Simulation summary

Formula  Symmetry  Case  Theory  Remark  Electron affinity [eV]
Pb2CdSnSe4  R3m  (11-20) surface, 10.5 Å film  PBEsol  -  4.2
lead fluoride (PbF₃)  #225  (001)-oriented surface, 9.0 Å film  LDA  -  6.0
GeO₂ (001)  #62  12.2 Å film  optB86b-vdW  -  6.7
ScBiSb₂Se₆  -  freestanding sheet  r²SCAN  doubtful  4.4
InBN₂ (110)  #122  7.9 Å film  LDA  -  4.5
strontium lanthanum gallium oxide (SrLaGaO₄)  #107  (100)-oriented surface, 3.8 Å film  r²SCAN  -  1.4
ordered AgCl₀.₅Br₀.₅ (110)  #42  8.1 Å film  HSE06  -  3.3
ordered Zr₀.₅Ti₀.₅I₂  -  neutral titanium antisite on the zirconium site in a sheet, 36-atom cell  r²SCAN+D3(BJ)-ATM  -  4.0
Cs₂CaClI₃ (010)  #71  12.1 Å film  PBEsol  -  1.7
sodium lithium zinc selenide (NaLiZnSe₂)  #12  (110)-oriented surface, 7.6 Å film  HSE06  -  2.7
Mg2Cd3SSe4  R3m  (11-20) surface, 6.3 Å film  HISS  -  3.5
ordered Cd₀.₇₅Zn₀.₂₅S₀.₂₅Te₀.₇₅ (112̄0)  #160  8.8 Å film  optPBE-vdW  -  4.2
hafnium titanium tin sulfide (HfTiSnS₆)  #8  freestanding sheet, 2 layers  r²SCAN+D3(BJ)  doubtful  5.8
VSnS4  P21/c  (001) surface, 6.2 Å film  LDA  -  4.8
Cs₂ThH₂S₄ (110)  #2  13.1 Å film  r²SCAN+SOC  -  1.9
ordered Si₀.₅Sn₀.₅ (010)  #58  12.7 Å film, hydrogen-capped  mBEEF  -  3.7